We ran HISS on HfPdSi (P31m) and found that its DOS near EF (about ±0.4 eV) is 0.274 states/eV per atom.
We ran revTPSS on neutral Vac(Ge) (next to 2 Ge and 2 Sn) in Sn4SiGe3 (Pmm2, orthorhombic) (32 atoms per supercell) and found that its DOS near EF (about ±0.4 eV) is 0.235 states/eV per atom.
When the Ta-W-Mo compound TaW2Mo (Fm-3m, cubic) is calculated with BEEF-vdW, the DOS near EF (about ±0.4 eV) is 0.450 states/eV per atom.
We ran r²SCAN on Ca2ZrSnP2N2 (P2/m, monoclinic) and found that its DOS near EF (about ±0.4 eV) is 0.179 states/eV per atom.
When the iron germanide Fe5Ge3 (C2/c, monoclinic) is calculated with GGA-PBEsol, the DOS near EF (about ±0.4 eV) is 0.911 states/eV per atom, the near-EF spin polarization is -42.66 % and the largest atomic spin magnetic moment is 1.961 μ_B. As measured, Fe5Ge3 (B8_2, P63/mmc) has an ordered moment of 1.3 μB (for Fe, 0 K, 2a site).
We ran vdW-DF-cx on Au substituting for Co in CoTe (P4/nmm) (1 in 16) and found that its DOS near EF (about ±0.4 eV) is 1.001 states/eV per atom.
When Zn(Ni) (5-fold site) in titanium nickel silicide TiNi2Si3 (I4/mmm, tetragonal) (substituted fraction x = 1/16) is calculated with GGA-PBEsol (remark: doubtful: it relaxed to a cell whose proportions differ from the given one's by over 8%), the DOS near EF (about ±0.4 eV) is 0.452 states/eV per atom.
When Sc3SeS2 (C2/m, monoclinic) is calculated with MS0, the DOS near EF (about ±0.4 eV) is 0.524 states/eV per atom.
When P(Se) in titanium niobium selenide TiNbSe (P4/nmm, tetragonal) (substituted fraction x = 1/8) is calculated with HSE06+D3(BJ), the DOS near EF (about ±0.4 eV) is 0.477 states/eV per atom.
We ran BEEF-vdW on TiMo3S2Se6 (P3m1, trigonal) and found that its DOS near EF (about ±0.4 eV) is 0.174 states/eV per atom.
We ran GGA-PBEsol on neutral Vac(Ir) in La-Mn-Ir compound La2MnIr3 (R-3m, rhombohedral) (24 atoms per supercell) and found that its DOS near EF (about ±0.4 eV) is 0.725 states/eV per atom, its near-EF spin polarization is -11.38 %, its cell spin magnetic moment is 11.28 μ_B and its largest atomic spin magnetic moment is 2.937 μ_B.
When Cu(Cr) in Hf-Mo-Cr compound Hf2Mo3Cr (R-3m, rhombohedral) (substituted fraction x = 1/4) is calculated with DFT-LDA, the DOS near EF (about ±0.4 eV) is 0.791 states/eV per atom.
When W(Ta) in A15 Ta3Au (substituted fraction x = 1/24) is calculated with HSE, the DOS near EF (about ±0.4 eV) is 0.873 states/eV per atom.
We ran optB88-vdW on Au(Zn) in Ta-Ni-Cu-Zn compound TaNiCuZn (F-43m, cubic) (substituted fraction x = 1/8) and found that its DOS near EF (about ±0.4 eV) is 0.494 states/eV per atom.
We ran GGA-PBEsol on Sb substituting for Sn in a sheet of SnGeSe4 (16.7% Sb) and found that its DOS near EF (about ±0.4 eV) is 0.217 states/eV per atom.
We ran GGA-PBEsol on Ag(Bi) (site 1 of 2) in rhombohedral BaBiO3 (25% Ag substitution) and found that its DOS near EF (about ±0.4 eV) is 0.188 states/eV per atom.
We ran GGA-PBEsol on neutral Vac(Te) (site 3 of 3) in a sheet of tantalum telluride Ta2Te3 (30 atoms per supercell) and found that its DOS near EF (about ±0.4 eV) is 0.430 states/eV per atom.
When Nb substituting for Pu in SrPuO4 (R-3m) (1 in 4) is calculated with GGA-PBEsol (remark: doubtful), the DOS near EF (about ±0.4 eV) is 0.348 states/eV per atom and the near-EF spin polarization is 96.54 %.
When Zn(Mg) in Mg-La-Au-In compound Mg3La3Au2In (P31m, trigonal) (substituted fraction x = 1/9) is calculated with r²SCAN, the DOS near EF (about ±0.4 eV) is 0.700 states/eV per atom.
When neutral Pt(Pd) in Ti-Pt-Pd compound Ti2Pt3Pd3 (P6_3/mmc, hexagonal) (48 atoms per supercell) is calculated with HISS, the DOS near EF (about ±0.4 eV) is 0.178 states/eV per atom.
We ran r2SCAN+SOC on the Rh-In compound Rh7In (Fm-3m, cubic) and found that its DOS near EF (about ±0.4 eV) is 1.029 states/eV per atom.
We ran HSE on a vanadium dopant on an Al site in CsCl-type NiAl (substituted fraction x = 1/16) and found that its DOS near EF (about ±0.4 eV) is 0.305 states/eV per atom, its near-EF spin polarization is -1.78 %, its cell spin magnetic moment is 2.595 μ_B and its largest atomic spin magnetic moment is 1.709 μ_B.
When the Mn-Fe-Ni compound MnFe3Ni8 (C2, monoclinic) is calculated with GGA-PBEsol, the DOS near EF (about ±0.4 eV) is 0.953 states/eV per atom, the near-EF spin polarization is -38.08 % and the largest atomic spin magnetic moment is 3.130 μ_B.
We ran r²SCAN on a neutral Pd vacancy (site 1 of 4) in TaPd9Zn2 (P4/mmm) (48-atom cell) and found that its DOS near EF (about ±0.4 eV) is 0.669 states/eV per atom.